{"compound": "Cd2MnNiO4", "space_group": "P3m1", "system": "1 + 1 superlattice", "method": "DFT (LDA)", "remark": "not the ground state", "ΔH_f [eV/atom]": -0.99}
{"compound": "HgAs2", "space_group": "I4122", "method": "LAK", "remark": "doubtful: it includes the strain energy of another functional's geometry", "ΔH_f [eV/atom]": 0.19}
{"compound": "monoclinic RuRhCoNi", "space_group": "Pc, no. 7", "system": "superlattice period 2 + 2", "method": "PET-OMat-S (machine-learned potential)", "ΔH_f [eV/atom]": 0.10}
{"compound": "monoclinic ordered Cs₀.₅Rb₀.₅AuTe", "space_group": "P2/m, no. 10", "system": "superlattice period 2 + 2", "method": "DFT-PBEsol", "ΔH_f [eV/atom]": -0.63}
{"compound": "TiNbTa2Si8", "space_group": "C222", "system": "1 + 1 superlattice", "method": "WC", "remark": "doubtful: it includes the strain energy of another functional's geometry", "ΔH_f [eV/atom]": -0.57}
{"compound": "BiSbSeTe₂", "system": "freestanding sheet", "method": "optB86b-vdW", "remark": "doubtful: it includes the strain energy of another functional's geometry", "ΔH_f [eV/atom]": -0.17}
{"compound": "HfNbC2", "space_group": "P-6m2", "method": "DFT-PBE", "ΔH_f [eV/atom]": -0.61}
{"compound": "trigonal V₄C₂AsP", "space_group": "P-3m1, no. 164", "system": "superlattice period 2 + 2", "method": "PET-OMAD-S (machine-learned potential)", "ΔH_f [eV/atom]": -0.72}